At the r2SCAN+rVV10//rev-vdW-DF2 level, the conversion of Ru(acac)2(CO)2* to co-adsorbed Ru(acac)(CO)2* and acac* on Ru(10-15) covered beforehand with 5.9 Si per nm² (1.69 nm² cell, acac: acetylacetonate) (remark: the same calculation in rev-vdW-DF2 missed its lab check on clean surfaces' barriers; DFT didn't follow the whole path) shows an activation energy (E_a) relative to the adsorbed reactant state of 0.85 eV and an energy of the activated complex relative to the reactant in the gas phase of -1.55 eV.